First-principles data

With r²SCAN+rVV10, we obtain for monolayer α-In2Se3-type AlGaSe3 whose planes run Se, Al, Se, Ga, Se from the bottom (uniform polarization switching at frozen lattice from the bottom-fourfold, top-sixfold state, s is the path length over every atom, polar form with fourfold metal below) (remark: not checked against measurements) an energy along the path relative to s = 0, at s = 2.46 Å of -28.1 meV per 5-atom cell, an energy along the path relative to s = 0, at s = 2.79 Å of -52.4 meV per 5-atom cell, an energy along the path relative to s = 0, at s = 3.15 Å of -100.2 meV per 5-atom cell, an energy along the path relative to s = 0, at s = 3.47 Å of -180.6 meV per 5-atom cell, an energy along the path relative to s = 0, at s = 3.78 Å of -261.8 meV per 5-atom cell and an energy along the path relative to s = 0, at s = 4.12 Å of -313.3 meV per 5-atom cell.